Computed values

| Crystal | Space group | System | Theory | Remark | Formation energy [eV] |
|---|---|---|---|---|---|
| Ta2W2MoSi10 | Fmm2 | neutral W vacancy (site 1 of 2), 45-atom cell, from the pure elements | DFT (r2SCAN) | - | 4.22 |
| In3Ga5Se6S2 | Pm | neutral In-on-Ga antisite (site 2 of 5), 32-atom cell, from the pure elements | MACE-MPA-0 (machine-learned potential) | doubtful: it includes the strain energy of another functional's geometry | 0.38 |
| Sc2SiO5 | I41/amd | neutral Sc vacancy, 32-atom cell, from the pure elements | DFT (PBEsol) | - | 13.07 |
| tetragonal Ru3Pt2 | I4/mmm | neutral antisite Ru on the Pt sublattice (Ru(Pt)), 25-site supercell, μ_Pt at the Pt-rich limit | SevenNet-0 (machine-learned potential) | - | -0.72 |
| trigonal Ga2Al4N3P3 | P3m1 | neutral vacancy on the N sublattice (V(N)) (site 1 of 3), 48-atom simulation cell, with respect to the elemental phases | mBEEF | doubtful: it includes the strain energy of another functional's geometry | 4.27 |
| tetragonal MgPt9Al2 | P4/mmm | neutral vacancy on the Pt sublattice (V(Pt)) (site 1 of 4), 48-atom simulation cell, with respect to the elemental phases | DFT (PBEsol) | - | 2.06 |
| tetragonal Ba2Pd3AuSn4 | P-4m2 | neutral antisite Au on the Pd sublattice (Au(Pd)) (4-fold site), 30-atom simulation cell, with respect to the elemental phases | hybrid DFT (HSE06) | doubtful: it includes the strain energy of another functional's geometry | 0.47 |
| trigonal La3Bi2Te | P-3m1 | neutral vacancy on the Te sublattice (V(Te)), 24-atom simulation cell, with respect to the elemental phases | hybrid DFT (HSE06) | doubtful: it includes the strain energy of another functional's geometry | 4.48 |
| monoclinic ZrIr | P21/m | neutral vacancy on the Ir sublattice (V(Ir)) (11-fold site), 32-site supercell, μ_Ir at the Ir-rich limit | DFT (r2SCAN) | - | 2.50 |
| rhombohedral HfWTi3C5 | R3m | neutral vacancy on the Ti sublattice (V(Ti)) (site 3 of 3), 40-atom simulation cell, with respect to the elemental phases | hybrid DFT (HSE06) | doubtful: it includes the strain energy of another functional's geometry | 10.24 |
| tetragonal Y2CuNi3Ge4 | P-4m2 | neutral vacancy on the Ge sublattice (V(Ge)) (site 2 of 3), 30-atom simulation cell, with respect to the elemental phases | SOGGA11 | doubtful: it includes the strain energy of another functional's geometry | 1.11 |
| TiNbWAl9 | Cm | neutral Al vacancy (next to 8 Al, 3 Nb and 1 Ti), 36-atom cell, from the pure elements | hybrid DFT (HSE06) | doubtful: it includes the strain energy of another functional's geometry | 2.79 |
| trigonal WMoS2Te2 | P-3m1 | neutral native Te interstitial (Te(i)), 48-atom simulation cell, with respect to the elemental phases | r²SCAN+rVV10 | - | 2.62 |
| La2Pt8P | Cm | neutral La vacancy, 33-atom cell, from the pure elements | PET-OMat-S (machine-learned potential) | - | 5.12 |
| tetragonal ScRuGa5 | P4/mmm | neutral antisite Ga on the Sc sublattice (Ga(Sc)), 28-atom simulation cell, with respect to the elemental phases | r²SCAN+D3(BJ) | - | 3.95 |
| orthorhombic Zn3S2Te | Imm2 | neutral vacancy on the Zn sublattice (V(Zn)) (next to 2 S and 2 Te), 30-atom simulation cell, with respect to the elemental phases | hybrid DFT (HSE06) | - | 2.66 |
| monoclinic La4BiAsSe2 | P2/m | neutral native Bi interstitial (Bi(i)), 32-atom simulation cell, with respect to the elemental phases | hybrid DFT (HSE06) | doubtful: it includes the strain energy of another functional's geometry | 3.00 |
| rhombohedral Pd3Te8 | R-3 | neutral antisite Te on the Pd sublattice (Te(Pd)), 33-site supercell, μ_Pd at the Pd-rich limit | DFT (r2SCAN) | - | 2.41 |
| trigonal Sc3Ru2In3 | P31m | neutral antisite In on the Sc sublattice (In(Sc)), 24-atom simulation cell, with respect to the elemental phases | hybrid DFT (HSE06) | doubtful: it includes the strain energy of another functional's geometry | 1.28 |
| tetragonal Hf2MoRu | P4/mmm | neutral antisite Ru on the Hf sublattice (Ru(Hf)), 32-atom simulation cell, with respect to the elemental phases | DFT (r2SCAN) | - | 1.02 |
| tetragonal NbRh2Al | P4/mmm | neutral vacancy on the Al sublattice (V(Al)), 32-atom simulation cell, with respect to the elemental phases | DFT-LDA | doubtful: it includes the strain energy of another functional's geometry | 4.07 |
| tetragonal Ir5GaAl4 | P4/mmm | neutral vacancy on the Ir sublattice (V(Ir)) (site 2 of 3), 40-atom simulation cell, with respect to the elemental phases | r²SCAN+SOC | - | 1.36 |
| tetragonal ScCu2O4 | I41/a | neutral interstitial He atom (He(i)), 28-atom simulation cell, with respect to the elemental phases | DFT (PBEsol) | - | 2.67 |
| trigonal WMoSTe3 | P3m1 | neutral antisite S on the Te sublattice (S(Te)) (site 6 of 6), 48-atom simulation cell, with respect to the elemental phases | rVV10 | - | -1.21 |